DFT-r2SCAN gives Zn on Nb's site in ferroelectric LiNbO3 in R3c a nearest-neighbor Zn-O distance (charge state +3) of 1.85 Å, a Zn off-site displacement, q = +3 of 1.06 Å, a nearest-neighbor Zn-O distance (charge state +2) of 1.84 Å, a Zn off-site displacement, q = +2 of 1.02 Å, a nearest-neighbor Zn-O distance (charge state +1) of 1.91 Å and a Zn off-site displacement, q = +1 of 0.64 Å. DD-RSH-CAM gives zinc substituting for silicon (Zn_Si) in disilicon dinitride oxide in Cmc2_1 a nearest-neighbor Zn-O distance (charge state +4) of 1.87 Å, a Zn off-site displacement, q = +4 of 2.12 Å, a nearest-neighbor Zn-O distance (charge state +2) of 1.78 Å, a Zn off-site displacement, q = +2 of 1.34 Å, a nearest-neighbor Zn-O distance (charge state +1) of 1.79 Å and a Zn off-site displacement, q = +1 of 0.20 Å. DFT-HSE06 predicts that a zinc interstitial (Zn_i) in α-quartz silicon dioxide in P3_221 has a nearest-neighbor Zn-O distance (charge state +2) of 1.97 Å, a nearest-neighbor Zn-O distance (charge state +1) of 2.18 Å, a nearest-neighbor Zn-O distance (charge state 0) of 2.16 Å and a nearest-neighbor Zn-Si distance (charge state -2) of 2.32 Å. DD-RSH-CAM predicts that zinc substituting for yttrium (Zn_Y) in cubic yttrium(III) oxide (24d site, 6-fold O coordination, mean distance 2.28 Å) has a nearest-neighbor Zn-O distance (charge state -1) of 2.07 Å, a Zn off-site displacement, q = -1 of 0.18 Å, a nearest-neighbor Zn-O distance (charge state -3) of 2.04 Å and a Zn off-site displacement, q = -3 of 1.27 Å.